DFT results

CsCuI3 (P6_3/mmc)
functional: DFT (PBE)
energy of formation: -0.8 eV per atom